Computed values

substitutional fluorine impurity (F_O) in an amorphous oxide of Ga and Zn in the atomic ratio 1:2 by DD-PBE0 (remark: a learned potential made the glass; not checked against measurements) => standard deviation over sites of the reaction energy of filling the O vacancy (from ½F2, charge 0 when empty and +1 when filled, Fermi level at the conduction band minimum) 0.39 eV, standard deviation over sites of the reaction energy of filling the O vacancy (from ½F2, charge +2 when empty and +1 when filled, Fermi level at the conduction band minimum) 0.43 eV
substitutional F at the O site in a-InGaZnO with In:Ga:Zn = 4:1:1 by HSE06 (remark: a learned potential made the glass; not checked against measurements; the sites that gave a value needn't be typical) => standard deviation over sites of the reaction energy of filling the O vacancy (from ½F2, charge +2 when empty and +1 when filled, Fermi level at the conduction band minimum) 0.34 eV